Calculated properties

Zn2CaP2 in #164, neutral missing Zn atom, pure-element reservoirs, 30-atom supercell / revPBE+D3 (remark: doubtful: it includes the strain energy of another functional's geometry) / formation energy E_f: 2.55 eV
ZnCdTe2 in I-42d, (110) surface, 4.5 Å film / PBE0@PBE / electron affinity: 2.62 eV
In4Ga4SbAs3Bi4 in #160 / optB88-vdW / electronic DOS in a window of about ±0.4 eV centered on the Fermi energy: 0.138 states/eV per atom
CaMn5S6 in C2/m, (100) surface, 11.1 Å film / PBE (remark: not the ground state) / electronic DOS in a window of about ±0.2 eV centered on the Fermi energy: 0.443 states/eV per atom / spin polarization near the Fermi level: 5.38 % / largest on-site spin moment: 4.164 μB